First-principles data

(101) surface of α-cristobalite SiO$_2$ with a single-silanol density of 4.9 nm⁻², surface O atom (bonded to H and Si, and to Hf of the adsorbate; donating an H bond to O; 0.1 Å below the adsorbate-free surface's top heavy atom) beside intact adsorbed HfBr4, coverage = 0.61/nm2 by r2SCAN+rVV10 → internuclear distance of the oxygen-hydrogen bond 0.99 angstrom, internuclear distance of the oxygen-silicon bond 1.70 angstrom, substrate–adsorbate bond distance d(O–Hf) 2.26 angstrom, d(H···O) of the donated H-bond 1.95 angstrom